Simulation summary

amorphous phase of In-Ga-Zn-O with 2:1:1 cation stoichiometry, O atom (bonded to 1 In, 1 Ga and 1 Zn; to 2 In, 1 Ga and 1 Zn without the defect; 2.71 Å from the defect) at interstitial H (charge -1; as a hydroxyl; nearest metals In at 2.7 Å, In at 2.8 Å, In at 2.9 Å, Ga at 2.9 Å and Ga at 2.9 Å) / HSE06 on r2SCAN geometries (remark: such values missed their lab check; a learned potential made the glass; metals trap two of the electrons, and in HSE06 such forms are almost never as stable as charge +1; includes a lasting rearrangement of the glass) / electric quadrupole coupling constant C_Q of the O-17 nucleus: -4.26 MHz
thermal ALD of TaSi2 on Si-terminated TaSi2(10-12) from Ta(CH3)3Cl2, then SiH3N(CH3)2, doses: 10 Pa for 2 s then 100 Pa for 10 s, with 5 s purges / a mean-field microkinetic model on rev-vdW-DF2 (worse than guessing on published processes) (remark: this model missed its lab check; the model has no sink for the precursor's carbon, so any that stays limits growth; saturation is unsure, as dense layers rebuild the surface; no growth of TaSi2, with solid SiC favoured; that may be false, as this functional puts deposition too far uphill; not yet steady) / net growth per cycle (GPC) of Si at 200 °C: 0.00 atoms/nm² / net growth per cycle (GPC) of Ta at 200 °C: 0.00 atoms/nm²